Computed values

[scalar-relativistic LDA] fluorine–sodium neutral-atom pair in isolation, state: lowest found, energy reference: free atoms (remark: not checked against measurements): interaction energy (0.8 Å apart) = 56.17 eV, interaction energy (0.9 Å apart) = 39.05 eV, interaction energy (1 Å apart) = 25.23 eV, interaction energy (1.1 Å apart) = 14.25 eV, interaction energy (1.2 Å apart) = 6.524 eV, interaction energy (1.3 Å apart) = 1.476 eV
[scalar-relativistic r2SCAN] beryllium–calcium neutral-atom pair in isolation, state: lowest found, energy reference: free atoms (remark: not checked against measurements): interaction energy (0.7 Å apart) = 100.4 eV, interaction energy (0.8 Å apart) = 65.32 eV, interaction energy (0.9 Å apart) = 42.15 eV, interaction energy (1 Å apart) = 27.41 eV, interaction energy (1.1 Å apart) = 18.25 eV, interaction energy (1.2 Å apart) = 12.59 eV